DFT results

Crystal & Space group & System & Theory & Remark & Result \\
\hline
PtS & P42/m & +0.75% biaxial strain in the (001) plane & GFN1-xTB (tight binding) & - & ΔE vs. the undeformed cell 0.898 meV atom⁻¹; mean in-plane stress σ$_{∥}$ (positive = tensile) 1.054 GPa \\
Pt & Fm-3m & +0.75% biaxial strain in the (111) plane & GFN1-xTB (tight binding) & - & ΔE vs. the undeformed cell -1.263 meV atom⁻¹; mean in-plane stress σ$_{∥}$ (positive = tensile) -0.841 GPa \\
Ba3PtO4 & I4/mmm & -1% biaxial strain in the (001) plane & LDA & - & ΔE vs. the undeformed cell 3.951 meV atom⁻¹; mean in-plane stress σ$_{∥}$ (positive = tensile) -3.724 GPa \\
M-YTaO4 & C2/c & +3% uniaxial strain along [100] & r²SCAN+SOC & - & ΔE vs. the undeformed cell 5.535 meV atom⁻¹; applied uniaxial stress (σ > 0 for tension) 4.186 GPa \\
hafnium lead oxide (Hf$_{3}$PbO$_{8}$) & Immm, No. 71 & ε$_{biax}$ = -2% in the (001) plane & GGA-PBEsol & - & ΔE vs. the undeformed cell 17.14 meV atom⁻¹; mean in-plane stress σ$_{∥}$ (positive = tensile) -11.13 GPa \\
chalcopyrite CuInS2 & I-42d & -1.5% biaxial strain in the (001) plane & SOGGA & - & ΔE vs. the undeformed cell 2.227 meV atom⁻¹; mean in-plane stress σ$_{∥}$ (positive = tensile) -1.108 GPa \\
zinc-blende AlAs & F-43m & +1.5% biaxial strain in the (001) plane & GGA-PBEsol & - & ΔE vs. the undeformed cell 3.279 meV atom⁻¹; mean in-plane stress σ$_{∥}$ (positive = tensile) 1.531 GPa \\
scheelite-type VScO$_{4}$ & - & ε$_{biax}$ = +1.5% in the (001) plane & GGA-PBEsol & - & ΔE vs. the undeformed cell 4.673 meV atom⁻¹; mean in-plane stress σ$_{∥}$ (positive = tensile) 4.697 GPa \\
rhombohedral Sb & R-3m & -1% biaxial strain in the (11-20) plane & GGA-PBEsol & - & ΔE vs. the undeformed cell 1.727 meV atom⁻¹; mean in-plane stress σ$_{∥}$ (positive = tensile) -0.916 GPa \\
cesium silver tin chloride (CsAgSnCl$_{6}$) & P312, No. 149 & [11$\bar{2}$0]–[1$\bar{1}$00] shear strain: +4.5% & r²SCAN & - & ΔE vs. the undeformed cell 0.896 meV atom⁻¹; shear stress 0.185 GPa \\
Cu2Sb-type AlMnGe & - & ε$_{biax}$ = +2% in the (110) plane & HSE & doubtful & ΔE vs. the undeformed cell 7.406 meV atom⁻¹; mean in-plane stress σ$_{∥}$ (positive = tensile) 3.320 GPa \\
Al$_{3}$NPAs & Imm2, No. 44 & ε$_{biax}$ = -3% in the (001) plane, all other strains zero & vdW-DF3-opt2 & - & ΔE vs. the undeformed cell 24.96 meV atom⁻¹; mean in-plane stress σ$_{∥}$ (positive = tensile) -8.138 GPa \\
copper mercury indium selenide (CuHg$_{2}$InSe$_{4}$) & I$\bar{4}$, No. 82 & ε$_{biax}$ = -0.5% in the (001) plane & r²SCAN & - & ΔE vs. the undeformed cell 0.197 meV atom⁻¹; mean in-plane stress σ$_{∥}$ (positive = tensile) -0.244 GPa \\
lanthanum selenide (LaSe$_{2}$) & Immm, No. 71 & ε$_{biax}$ = +1.5% in the (010) plane & vdW-DF3-opt2 & - & ΔE vs. the undeformed cell 3.204 meV atom⁻¹; mean in-plane stress σ$_{∥}$ (positive = tensile) 1.207 GPa \\
B$_{2}$NP & I$\bar{4}$2d, No. 122 & uniaxial [100] strain of +2% & GFN1-xTB (tight binding) & - & ΔE vs. the undeformed cell 4.302 meV atom⁻¹; applied uniaxial stress (σ > 0 for tension) 7.971 GPa \\
Cs2GeCl5I & I4mm & +1.5% biaxial strain in the (110) plane & r²SCAN+D3(BJ) & - & ΔE vs. the undeformed cell 0.903 meV atom⁻¹; mean in-plane stress σ$_{∥}$ (positive = tensile) 0.288 GPa \\
Zn6SeSTe4 & I222 & (010)-plane biaxial strain: -1.6% & GGA-PBEsol & - & ΔE vs. the undeformed cell 4.063 meV atom⁻¹; mean in-plane stress σ$_{∥}$ (positive = tensile) -1.809 GPa \\
ZnGeP$_{2}$ & P$\bar{4}$m2, No. 115 & ε$_{biax}$ = +2% in the (001) plane & PET-MAD-S 1.6 (machine-learned potential) & - & ΔE vs. the undeformed cell 5.850 meV atom⁻¹; mean in-plane stress σ$_{∥}$ (positive = tensile) 2.311 GPa \\
GeSi3 & Pmma & +2% uniaxial strain along [100] & Tersoff (force field) & - & ΔE vs. the undeformed cell 3.568 meV atom⁻¹; applied uniaxial stress (σ > 0 for tension) 2.797 GPa \\
ordered In$_{0.2}$Al$_{0.8}$P$_{0.2}$As$_{0.8}$ & R3m, No. 160 & uniaxial [0001] strain of +0.75% & GGA-PBEsol & - & ΔE vs. the undeformed cell 0.494 meV atom⁻¹; applied uniaxial stress (σ > 0 for tension) 0.907 GPa \\
cesium rubidium magnesium bromide (CsRb$_{2}$MgBr$_{5}$) & Immm, No. 71 & ε$_{biax}$ = -1.5% in the (100) plane & LDA & - & ΔE vs. the undeformed cell 2.470 meV atom⁻¹; mean in-plane stress σ$_{∥}$ (positive = tensile) -0.795 GPa \\
Rb$_{2}$SeBr$_{4}$ & I4/mmm, No. 139 & ε$_{biax}$ = +2% in the (110) plane & GGA-PBEsol & - & ΔE vs. the undeformed cell 1.628 meV atom⁻¹; mean in-plane stress σ$_{∥}$ (positive = tensile) 0.343 GPa \\
ordered Hg$_{0.25}$Zn$_{0.75}$S$_{0.25}$Te$_{0.75}$ & P3m1, No. 156 & ε$_{biax}$ = +2.4% in the (10$\bar{1}$0) plane & r²SCAN & - & ΔE vs. the undeformed cell 8.470 meV atom⁻¹; mean in-plane stress σ$_{∥}$ (positive = tensile) 1.999 GPa \\
ordered Sc$_{0.75}$Ga$_{0.25}$N & Pmmm, No. 47 & ε$_{biax}$ = +2.4% in the (010) plane, all other strains zero & r²SCAN & - & ΔE vs. the undeformed cell 18.32 meV atom⁻¹; mean in-plane stress σ$_{∥}$ (positive = tensile) 10.69 GPa \\